{"compound": "AuCuIn2O2Se2", "space_group": "P-4m2, tetragonal", "method": "sX-LDA", "theoretical bandgap energy [eV]": 0.00}
{"compound": "ordered Co3Al0.5Ga0.5", "space_group": "P4/mmm, tetragonal", "system": "(110) plane strained biaxially by +1.5%", "method": "DFT (PBEsol)", "total magnetic moment per atom [μB per atom]": 0.91}
{"compound": "Cr2N", "space_group": "I41/amd", "method": "DFT (r2SCAN)", "enthalpy of formation [eV/atom]": -0.18, "experiment": "Cr2N (P-31m): formation enthalpy -0.37 eV/atom (298 K)"}
{"compound": "VMo2NbSe8", "space_group": "P2/m, monoclinic", "method": "r2SCAN+rVV10", "density of states within about 0.4 eV of the Fermi energy [states/eV per atom]": 0.711}